Calculated properties

| Formula | Space group | Functional | Remark | Mixing enthalpy with respect to Fd-3m CuRh2S4 and Fd-3m NiRh2S4 [meV/atom] |
|---|---|---|---|---|
| CuNiRh4S8 | F-43m, No. 216 | LDA | doubtful: it includes the strain energy of another functional's geometry | 7.128 |